RPBE on r2SCAN geometries gives vacancy-mediated migration of sodium in cubic HfN (space group Fm$\bar{3}$m) (substituting for Hf, as a complex with a vacant Hf site) (remark: not checked against measurements) a solute-vacancy binding energy (positive if they attract) of 0.01 eV.
RPBE on r2SCAN geometries gives vacancy-mediated migration of copper in orthorhombic MoN (space group Pnma) (substituting for Mo, with an Mo vacancy partner, cell setting b < c < a) (remark: not checked against measurements; the perfect host can distort, which makes this less sure; a structure wasn't relaxed in its final electronic state) a solute-vacancy binding energy (positive if they attract) of 0.32 eV.
r²SCAN predicts that vacancy-mediated migration of silicon in cubic RuAl (space group Pm$\bar{3}$m) (substituting for Al, as a complex with a vacant Al site) (remark: not checked against measurements; a structure wasn't relaxed in its final electronic state; the vacancy wasn't relaxed in its final electronic state) has a solute-vacancy binding energy (positive if they attract) of 0.01 eV.
r²SCAN gives Cu migration by the vacancy mechanism in TaN (space group P-6m2) (on N's site, paired with a vacancy of N) (remark: not checked against measurements; may not be converged with the cell's size) a solute-vacancy binding energy (positive if they attract) of 0.89 eV.
RPBE on r2SCAN geometries gives Al migration by the vacancy mechanism in MoC (space group P-6m2) (on C's site, paired with a vacancy of C) (remark: not checked against measurements) a solute-vacancy binding energy (positive if they attract) of 0.30 eV.
optB86b-vdW on r2SCAN geometries gives vacancy-mediated migration of nickel in cubic TaC (space group Fm$\bar{3}$m) (substituting for Ta, as a complex with a vacant Ta site) (remark: not checked against measurements) a solute-vacancy binding energy (positive if they attract) of -0.10 eV.
r²SCAN gives vacancy-mediated migration of aluminum in cubic RuTi (space group Pm$\bar{3}$m) (substituting for Ru, as a complex with a vacant Ru site) (remark: not checked against measurements; a structure wasn't relaxed in its final electronic state) a solute-vacancy binding energy (positive if they attract) of 0.08 eV.
optB86b-vdW on r2SCAN geometries gives vacancy-mediated migration of sodium in tetragonal CuAl$_{2}$ (space group I4/mcm) (substituting for Al, as a complex with a vacant Al site) (remark: not checked against measurements) a solute-vacancy binding energy (positive if they attract) of 0.97 eV.
r²SCAN predicts that vacancy-mediated migration of aluminum in tetragonal WSi$_{2}$ (space group I4/mmm) (substituting for Si, as a complex with a vacant Si site) (remark: not checked against measurements; may not be converged with the cell's size) has a solute-vacancy binding energy (positive if they attract) of -0.23 eV.
RPBE on r2SCAN geometries gives vacancy-mediated migration of zinc in tetragonal TiAl$_{3}$ (space group I4/mmm) (substituting for Al, as a complex with a vacant Al site) (remark: not checked against measurements; the host rearranges differently round the pair and the lone vacancy) a solute-vacancy binding energy (positive if they attract) of 0.12 eV.
PBEsol on r2SCAN geometries gives vacancy-mediated migration of ruthenium in cubic ZrC (space group Fm$\bar{3}$m) (substituting for C, as a complex with a vacant C site) (remark: not checked against measurements) a solute-vacancy binding energy (positive if they attract) of 0.63 eV.
PBEsol on r2SCAN geometries predicts that vacancy-mediated migration of cobalt in trigonal Ta$_{2}$N (space group P$\bar{3}$1m) (substituting for Ta, as a complex with a vacant Ta site) (remark: not checked against measurements) has a solute-vacancy binding energy (positive if they attract) of 0.47 eV.
r²SCAN predicts that vacancy-mediated migration of lithium in cubic Al$_{3}$Sc (space group Pm$\bar{3}$m) (substituting for Al, as a complex with a vacant Al site) (remark: not checked against measurements) has a solute-vacancy binding energy (positive if they attract) of -0.10 eV.
r²SCAN gives vacancy-mediated migration of tantalum in tetragonal MoSi$_{2}$ (space group I4/mmm) (substituting for Mo, as a complex with a vacant Mo site) (remark: not checked against measurements; may not be converged with the cell's size; a structure wasn't relaxed in its final electronic state) a solute-vacancy binding energy (positive if they attract) of 0.04 eV.
RPBE on r2SCAN geometries gives vacancy-mediated migration of silicon in tetragonal Ti$_{2}$N (space group P4$_{2}$/mnm) (substituting for Ti, as a complex with a vacant Ti site) (remark: not checked against measurements) a solute-vacancy binding energy (positive if they attract) of 0.44 eV.
optB86b-vdW on r2SCAN geometries predicts that vacancy-mediated migration of ruthenium in cubic TiC (space group Fm$\bar{3}$m) (substituting for C, as a complex with a vacant C site) (remark: not checked against measurements) has a solute-vacancy binding energy (positive if they attract) of 0.66 eV.
PBEsol on r2SCAN geometries predicts that Ni migration by the vacancy mechanism in ZrN (space group Fm-3m) (on Zr's site, paired with a vacancy of Zr) (remark: not checked against measurements) has a solute-vacancy binding energy (positive if they attract) of 0.02 eV.
RPBE on r2SCAN geometries gives vacancy-mediated migration of tungsten in tetragonal Ta$_{4}$N$_{3}$ (space group I4/mmm) (alloy with ordered site occupancy, diffusing atom at a Ta lattice site, forming a pair with a missing Ta atom) (remark: not checked against measurements) a solute-vacancy binding energy (positive if they attract) of 0.08 eV.
optB86b-vdW on r2SCAN geometries gives vacancy-mediated migration of rhodium in cubic NiAl (space group Pm$\bar{3}$m) (substituting for Al, as a complex with a vacant Al site) (remark: not checked against measurements; a lower, disordered structure isn't counted) a solute-vacancy binding energy (positive if they attract) of 0.32 eV.
r²SCAN predicts that vacancy-mediated migration of nickel in hexagonal TaSi$_{2}$ (space group P6$_{2}$22) (substituting for Ta, as a complex with a vacant Ta site) (remark: not checked against measurements) has a solute-vacancy binding energy (positive if they attract) of 0.10 eV.
PBEsol on r2SCAN geometries predicts that Ag migration by the vacancy mechanism in NiSi (space group Pnma) (on Si's site, paired with a vacancy of Si, axes b < a < c) (remark: not checked against measurements) has a solute-vacancy binding energy (positive if they attract) of 0.00 eV.
optB86b-vdW on r2SCAN geometries predicts that vacancy-mediated migration of magnesium in orthorhombic TiSi$_{2}$ (space group Fddd) (on the Si sublattice, in a pair with one Si vacancy, cell setting with a < b < c) (remark: not checked against measurements) has a solute-vacancy binding energy (positive if they attract) of 0.43 eV.
r²SCAN gives vacancy-mediated migration of cobalt in hexagonal TaB$_{2}$ (space group P6/mmm) (substituting for Ta, as a complex with a vacant Ta site) (remark: not checked against measurements; the ideal crystal is unstable in this method) a solute-vacancy binding energy (positive if they attract) of -0.26 eV.
r²SCAN gives vacancy-mediated migration of silver in cubic TiN (space group Fm$\bar{3}$m) (substituting for Ti, as a complex with a vacant Ti site) (remark: not checked against measurements) a solute-vacancy binding energy (positive if they attract) of 0.00 eV.